First-principles data

crystal	space group	method	result
CePtIn	P-62m	r2SCAN	saturation magnetization 0.17 T; spin polarization of the density of states at the Fermi level 45 %
Rb2SrPu3O12	P-1	r2SCAN	saturation magnetization 0.077 T
Ca6Rh2Pd	Immm	r2SCAN	saturation magnetization 0.014 T; spin polarization of the density of states at the Fermi level 12 %
La2BiNiO6	P21/c	r2SCAN+U	saturation magnetization 0.086 T; spin polarization of the density of states at the Fermi level -29 %
NaV4O8	Cm	r2SCAN+U	saturation magnetization 0.40 T
Sr4MgFe3O12	Im-3m	r2SCAN+U	saturation magnetization 0.57 T; spin polarization of the density of states at the Fermi level -48 %
Ba8AgO2	C2/c	r2SCAN+rVV10	saturation magnetization 0.015 T; spin polarization of the density of states at the Fermi level -18 %
ZnPdRh2O6	Cmmm	r2SCAN	saturation magnetization 0.18 T; spin polarization of the density of states at the Fermi level -78 %
Na2AmF6	P-1	r2SCAN	saturation magnetization 0.52 T
CaAcOsO6	P312	r2SCAN	saturation magnetization 0.085 T; spin polarization of the density of states at the Fermi level 100 %
Ba4PuCl10	I4/m	r2SCAN+rVV10	saturation magnetization 0.15 T
Sc3MnRh4	P4/mmm	r2SCAN	saturation magnetization 0.42 T; spin polarization of the density of states at the Fermi level 13 %
Cs2CuI2Br4	I4/mmm	r2SCAN+rVV10	saturation magnetization 0.037 T
AgRh(PO4)2	P-1	r2SCAN	saturation magnetization 0.16 T; spin polarization of the density of states at the Fermi level -69 %
Fe13Ge2	P-1	r2SCAN	saturation magnetization 2.17 T; spin polarization of the density of states at the Fermi level -32 %
Cs2U2Te5	Cmce	r2SCAN+rVV10	saturation magnetization 0.14 T; spin polarization of the density of states at the Fermi level 82 %
Cs4CeF7	C2/m	r2SCAN+U	saturation magnetization 0.036 T
Ag3RuCl7	Cm	r2SCAN+rVV10	saturation magnetization 0.095 T; spin polarization of the density of states at the Fermi level -99 %
ScTa2Co9	R-3m	r2SCAN	saturation magnetization 1.06 T; spin polarization of the density of states at the Fermi level -39 %
CsAg2P6O18	C2/m	r2SCAN	saturation magnetization 0.029 T; spin polarization of the density of states at the Fermi level 100 %
La3Cr4AmO12	Pm	r2SCAN+U	saturation magnetization 0.30 T
Ga2UBr6	P21/c	r2SCAN+U	saturation magnetization 0.074 T
RbAg2HfF8	C2/m	r2SCAN	saturation magnetization 0.053 T
La5Cu2Ag	I4/mcm	r2SCAN	saturation magnetization 0.11 T; spin polarization of the density of states at the Fermi level 12 %
C18H20CuN6O8	P-1	r2SCAN+rVV10	saturation magnetization 0.025 T
Np2Zr2O5Se2	I4/mmm	r2SCAN	saturation magnetization 0.46 T
MgFe11O18	P1	r2SCAN+U	saturation magnetization 0.15 T
Y6GeSe4	Cmcm	r2SCAN+rVV10	saturation magnetization 0.053 T; spin polarization of the density of states at the Fermi level -12 %
Rb3Ce3PuS8	R-3m	r2SCAN+rVV10	saturation magnetization 0.18 T; spin polarization of the density of states at the Fermi level 100 %
Na2CdMoF8	C2/m	r2SCAN+U	saturation magnetization 0.13 T
niobium ditelluride	R3m	r2SCAN+rVV10	saturation magnetization 0.12 T; spin polarization of the density of states at the Fermi level -51 %
RbVF4·2H2O	C2/c	r2SCAN+U	saturation magnetization 0.17 T